vacant O site with 2 of the surrounding O atoms replaced by 2 N near the SiO2/InGaZnO4 interface (both amorphous, model 2), 6.6 Å into the amorphous InGaZnO4 from interface 1 by DFT-HSE06 (remark: one site in one model) -> net spin moment, q = +1 1 Bohr magnetons, largest Hirshfeld atomic magnetic moment, on N, in charge state +1 0.72 Bohr magnetons
Si on S's site in free-standing monolayer 2H-MoS2 by DFT-HSE06 (remark: such sites, shapes and spins missed their lab check) -> total magnetic moment (spin only) in charge state 0 0.0 Bohr magnetons, shortest Si–Mo bond length, charge state 0 2.35 Å, Bader charge of the Si atom in charge state 0 0.49 e, total magnetic moment (spin only) in charge state -1 1 Bohr magnetons, shortest Si–Mo bond length, charge state -1 2.45 Å, Bader charge of the Si atom in charge state -1 0.26 e